First-principles data

* amorphous InGaZnO4 quenched at 3 K/ps, Zn atom (bonded to 5 O; 2.59 Å from the defect) at interstitial H (charge -1; as a hydroxyl; nearest metals Zn at 2.3 Å, Zn at 2.6 Å, Zn at 2.6 Å, In at 2.7 Å and Zn at 2.9 Å): r2SCAN meta-GGA (remark: such values missed their lab check; a learned potential made the glass; metals trap two of the electrons, and in HSE06 such forms are almost never as stable as charge +1; includes a lasting rearrangement of the glass) ⁶⁷Zn NMR quadrupolar coupling parameter C_Q 7.1 MHz, asymmetry parameter of the nuclear quadrupole interaction 0.21